{"compound": "Al2Se3", "space_group": "#156", "system": "at 600 K", "method": "r2SCAN+rVV10", "lattice thermal conductivity within one 100 nm grain (a) [W/(m K)]": 4.1, "lattice thermal conductivity within one 100 nm grain (b) [W/(m K)]": 4.1, "lattice thermal conductivity within one 100 nm grain (c) [W/(m K)]": 0.52}
{"compound": "Co2FeGeO6", "space_group": "R3", "system": "at 300 K", "method": "r2SCAN+U", "lattice thermal conductivity within one 100 nm grain (a) [W/(m K)]": 9.2, "lattice thermal conductivity within one 100 nm grain (b) [W/(m K)]": 9.2, "lattice thermal conductivity within one 100 nm grain (c) [W/(m K)]": 7.3}
{"compound": "SnSr4O6", "space_group": "#167", "system": "at 600 K", "method": "r2SCAN meta-GGA", "lattice thermal conductivity within one 100 nm grain (a) [W/(m K)]": 1.5, "lattice thermal conductivity within one 100 nm grain (b) [W/(m K)]": 1.5, "lattice thermal conductivity within one 100 nm grain (c) [W/(m K)]": 2.2}
{"compound": "BiMgBa2As", "space_group": "#36", "system": "at 300 K", "method": "r2SCAN+rVV10", "lattice thermal conductivity within one 100 nm grain (a) [W/(m K)]": 2.0, "lattice thermal conductivity within one 100 nm grain (b) [W/(m K)]": 0.75, "lattice thermal conductivity within one 100 nm grain (c) [W/(m K)]": 1.3}
{"compound": "VTiCrSe4", "space_group": "#8", "system": "at 600 K", "method": "r2SCAN meta-GGA", "lattice thermal conductivity within one 100 nm grain (a) [W/(m K)]": 2.0, "lattice thermal conductivity within one 100 nm grain (b) [W/(m K)]": 2.8, "lattice thermal conductivity within one 100 nm grain (c) [W/(m K)]": 2.2}
{"compound": "BaBiBO4", "space_group": "P21/m", "system": "at 300 K", "method": "r2SCAN meta-GGA", "lattice thermal conductivity within one 100 nm grain (a) [W/(m K)]": 0.99, "lattice thermal conductivity within one 100 nm grain (b) [W/(m K)]": 3.0, "lattice thermal conductivity within one 100 nm grain (c) [W/(m K)]": 1.7}
{"compound": "Sc2CuB4O10", "space_group": "#14", "system": "at 600 K", "method": "r2SCAN meta-GGA", "lattice thermal conductivity within one 100 nm grain (a) [W/(m K)]": 3.4, "lattice thermal conductivity within one 100 nm grain (b) [W/(m K)]": 3.3, "lattice thermal conductivity within one 100 nm grain (c) [W/(m K)]": 4.7}
{"compound": "Nb2Cu3O8", "space_group": "#2", "system": "at 600 K", "method": "r2SCAN meta-GGA", "lattice thermal conductivity within one 100 nm grain (a) [W/(m K)]": 2.0, "lattice thermal conductivity within one 100 nm grain (b) [W/(m K)]": 1.5, "lattice thermal conductivity within one 100 nm grain (c) [W/(m K)]": 2.0}
{"compound": "Al3CuAs2Se2", "space_group": "#115", "system": "at 600 K", "method": "r2SCAN meta-GGA", "lattice thermal conductivity within one 100 nm grain (a) [W/(m K)]": 3.5, "lattice thermal conductivity within one 100 nm grain (b) [W/(m K)]": 3.5, "lattice thermal conductivity within one 100 nm grain (c) [W/(m K)]": 1.2}
{"compound": "Fe4NiCuO8", "space_group": "#12", "system": "at 300 K", "method": "r2SCAN+U", "lattice thermal conductivity within one 100 nm grain (a) [W/(m K)]": 8.1, "lattice thermal conductivity within one 100 nm grain (b) [W/(m K)]": 11, "lattice thermal conductivity within one 100 nm grain (c) [W/(m K)]": 9.7}
{"compound": "GaCuBrCl3", "space_group": "#1", "system": "at 300 K", "method": "r2SCAN+rVV10", "lattice thermal conductivity within one 100 nm grain (a) [W/(m K)]": 0.52, "lattice thermal conductivity within one 100 nm grain (b) [W/(m K)]": 0.52, "lattice thermal conductivity within one 100 nm grain (c) [W/(m K)]": 0.78}
{"compound": "La2O4", "space_group": "#71", "system": "at 300 K", "method": "r2SCAN meta-GGA", "lattice thermal conductivity within one 100 nm grain (a) [W/(m K)]": 8.3, "lattice thermal conductivity within one 100 nm grain (b) [W/(m K)]": 7.2, "lattice thermal conductivity within one 100 nm grain (c) [W/(m K)]": 3.2}